Computed values

Compound & Symmetry & Case & Theory & Remark & Result \\
\hline
α-cristobalite SiO2(101) with a single-silanol density of 4.9 nm⁻² & - & band of the C-H stretch of CH3 bonded to N (one mode per cell) at the reacting site after the step Hf-O-H* + Hf(NMe2)4 → Hf-O-Hf(NMe2)3* + HNMe2 (earlier: HfCl4 binds at O-H and loses Cl as HCl, then H2O replaces the grafted group's Cl with OH, releasing HCl (three times)), 1.6 nm² cell & rev-vdW-DF2 & not checked against measurements; the product may have lower forms & IR intensity per cell from the dynamic dipole normal to the surface 18 km/mol \\
orthorhombic HfO2 & Pca2_1 & N at the O position neighboring Y at the Hf position, in its lowest form at each charge & DD-r2SCAN & not checked against measurements & donor level (+1/0) above Ev 2.39 eV; pressure derivative of the (+1/0) level position above the valence-band maximum -6 meV/GPa; pressure derivative of the (+1/0) level depth below the conduction-band minimum 18 meV/GPa \\